First-principles data

RPBE ΔSCF on r2SCAN+rVV10 geometries predicts that an N atom (in C6H18N3Ti; bonded to 2 C and Ti) of reacted TiCp(NMe2)3 (split into C6H18N3Ti (on Si and Ti) and C5H5 (on Ti)) on clean (001)-oriented C54 TiSi<sub>2</sub> surface (surface concentration Γ = 0.64 nm⁻²) (remark: its lab check passed, but had no case like this; the thin slab distorts; the surface is metastable, as it has a lower form; other products may be lower; a charge-transfer final state, so the main line may lie higher) has an E<sub>B</sub>(N 1s) (E<sub>F</sub> = 0, calibrated to one experimental line) of 397.86 eV.
transition-state theory on r2SCAN+rVV10 gives the etch step (*Ge)(*GeH)2Ge(NH2) + HCl(g) → (*Ge)(*GeH)GeCl(NH2) + *GeH2 (HCl breaking the Ge-Ge chain bond) on (110)-oriented germanium in which every top surface atom carries one H atom (cell area 1.36 nm²) (remark: this method missed its lab check on barriers; a higher saddle may lie on the way; a proton is already shared or passed in the adsorbed state) a log₁₀ of the surface reaction rate constant k (s⁻¹) from the adsorbed state at 25 °C of -18.8, a log₁₀ of the surface reaction rate constant k (s⁻¹) from the adsorbed state at 250 °C of -5.1 and a log₁₀ of the surface reaction rate constant k (s⁻¹) from the adsorbed state at 600 °C of 2.3.
PBEsol gives BaZrO<sub>3</sub> (perovskite, 8 f.u.) with Ta-for-Zr substitution (×2) and Ba vacancy (×1) (minimum-energy arrangement found, unstressed, SG R-3m, axes of the pseudocubic cell labeled a ≤ b ≤ c, single domain, T = 0 K, fixed strain) (remark: not checked against measurements) a secant permittivity along c between ±1 MV/cm of 64.7, a ΔP<sub>c</sub> at 1 MV/cm of 5.64 μC cm⁻² and a dielectric energy density at an applied field of 1 MV/cm in the c direction of 2.76 J/cm³.
RPBE on r2SCAN geometries gives rhodium diffusing by the vacancy mechanism in zirconium mononitride in Fm-3m (occupying the N lattice site, associated with a missing N atom) (remark: not checked against measurements) an impurity–vacancy binding energy (positive if attractive) of 0.02 eV.
r2SCAN predicts that a titanium interstitial (Ti<sub>i</sub>) in Al<sub>7</sub>BN<sub>8</sub> in Cm (ordered alloy) (remark: the guest may have taken a host atom's site) has a net atomic charge of Ti from Bader analysis, defect charge state +2 of 1.94 e and a net atomic charge of Ti from Bader analysis, defect charge state +1 of 1.71 e.
HSE06 predicts that an antimony–gallium defect pair (SbSn–GaSn) in cassiterite (stannic oxide) (charge +1, spin 1/2, about Cs symmetry, nucleus: O with 1 Ga at 1.99 Å and 2 Sn at 2.07 Å, 2.8 Å from the atom with the most spin, mean of 2 alike) has an oxygen-17 hyperfine interaction tensor eigenvalue closest to zero of 1.29 MHz, a ¹⁷O HFC principal value A<sub>ii</sub> (second largest in magnitude) of 1.39 MHz, a ¹⁷O A-tensor eigenvalue of largest magnitude of -12.8 MHz and a core contribution to the ¹⁷O Fermi contact term of 3.72 MHz.
r2SCAN+rVV10 predicts that a Hf atom (in C4H13HfN2O; bonded to O and 2 N, and to 2 O of the surface) of the adsorbed product of the step O-Hf(NMe2)3* + H2O → O-Hf(NMe2)2(OH)* + HNMe2 (earlier: Hf(NMe2)4 binds at O-H and loses NMe2 as HNMe2) on amorphous InGaZnO4 with 6.9 OH per nm² (coverage 0.86 per nm²) (remark: one small patch, and a learned potential made the glass; the surface is metastable, as it has a lower form; the product may have lower forms) has a bond length d(Hf-O) of 2.04 Å, a shortest Hf–N bond length of 2.05 Å, a longest Hf-N bond distance of 2.26 Å, a closest Hf–O contact distance to the surface of 1.92 Å, a d<sub>max</sub>(Hf–O) to the surface of 2.14 Å and a vertical position with respect to the top non-H surface atom prior to adsorption of 0.1 Å.
r2SCAN predicts that interstitial H in amorphous In-W-Zn-O with an In:W:Zn atomic ratio of 3:1:2 (structure 2, 155 atoms per cell) (remark: a learned potential made the glass; the activation energy is too high, to judge by measurements on In-Ga-Zn oxides) has a long-range migration enthalpy E<sub>m</sub> from the ground-state site, q = +1 of 1.10 eV.
PBE0-D3(BJ)//ωB97X-D3(BJ) gives gas-phase abstraction from Hf(CH<sub>3</sub>O)<sub>4</sub> by OH to form Hf(CH<sub>3</sub>O)<sub>3</sub>(HCHO) and H<sub>2</sub>O (remark: the same calculation in ωB97M-V missed its lab check on transition metals' reaction enthalpies) a H(products) − H(reactants) at 298 K of -100.1 kJ mol⁻¹.
r2SCAN on HSE06 geometries predicts that mercury on the silicon site (HgSi) in beta-trisilicon tetranitride in P6<sub>3</sub>/m (charge -3, spin 1/2, about Cs symmetry, nucleus: Hg with 3 N at 2.21 to 2.42 Å, part of the defect and with the most spin) (remark: this charge is never the stable one) has a Voronoi spin population of the atom of 0.445 electrons.
r2SCAN+rVV10 gives the reaction O-H* + SbBr3 → O-SbBr2* + HBr (first ligand exchange) on SiO<sub>2</sub>(101) surface (α-cristobalite) bearing 4.9 OH/nm² as single silanols (1.63 nm² supercell) a d(H–Br) at the TS (bond formed) of 1.63 Å, a d(Sb–O) at the TS (bond formed) of 2.05 Å, a transition-state interatomic distance of the O–H bond broken in the reaction of 1.30 Å, a transition-state interatomic distance of the Sb–Br bond broken in the reaction of 3.38 Å and a minimum possible magnitude of the imaginary frequency at the saddle point of 385 cm^-1.
LC-ωPBE-D3(BJ)/SMD//B3LYP-D4 predicts that the aqueous cleavage of the Si-N bond of SiF3-NHBH2 (a cluster model of SiBN) by H3PO4 (3 further explicit waters, etchant at 1 mol/L, associative path) (remark: this method missed its lab check) has a ΔG(separated reactants → reactant complex) at 25 °C of 30.1 kJ mol⁻¹, a ΔG of TS1 for Si-O bond formation at 25 °C with respect to the separate reactants of 34.0 kJ mol⁻¹, a Gibbs energy change from the separated reactants to the first intermediate (adduct) at 25 °C of 8.8 kJ mol⁻¹, a ΔG of TS2 vs. separated reactants (H transfer, 25 °C) of 56.5 kJ mol⁻¹, a Gibbs free energy of the second intermediate (adduct) relative to the separated reactants at 25 °C of 29.2 kJ mol⁻¹ and a Gibbs free energy of the product complex relative to the separated reactants at 25 °C of -23.5 kJ mol⁻¹.